DFT results

Al8Se5S3 [P3m1], neutral missing aluminum atom (site 3 of 8), supercell size: 48 atoms, reference: pure elements | PBE+D3(BJ) | defect formation enthalpy ΔHf 2.61 eV
InSbSe3, two-dimensional (2D) nanosheet | LAK | calculated band gap 0.45 eV
beta-CuCl (11-20), 7.7 Å slab | GGA-PBE | surface energy σ 0.00 J/m2
GaAl2N3 (100) [Cmc21], 4.7 Å slab | RPBE | ionization energy 5.29 eV
Ag2AlGaTe4 [I-4], neutral missing aluminum atom, supercell size: 32 atoms, reference: pure elements | GGA-PBE (remark: doubtful) | defect formation enthalpy ΔHf 2.61 eV
Fe4Ni [I4/m], (110) surface, 4.4 Å film | GGA-PBEsol | work function Φ 4.16 eV
L12-ordered Fe3Pd (111), 8.5 Å slab | vdW-DF (remark: doubtful: it includes the strain energy of another functional's geometry) | surface energy σ 1.80 J/m2
fluorite-type LuH2 [Fm-3m], neutral C interstitial, 24-atom cell | GGA-PBEsol | DOS near EF (about ±0.4 eV) 0.125 states/eV per atom
ScAlN2 (110) [P4/mmm], 19.3 Å slab | GGA-PBEsol | surface energy σ 1.14 J/m2
YNi2B2C (100) [I4/mmm], 5.3 Å slab | r2SCAN meta-GGA | DOS near EF (about ±0.2 eV) 0.489 states/eV per atom
alpha-LiAlO2 (11-20), 9.8 Å slab | GGA-PBE | surface energy σ 1.99 J/m2
M'-YTaO4, neutral interstitial lithium, supercell size: 24 atoms, reference: pure elements | rSCAN (remark: doubtful: it includes the strain energy of another functional's geometry) | defect formation enthalpy ΔHf 0.83 eV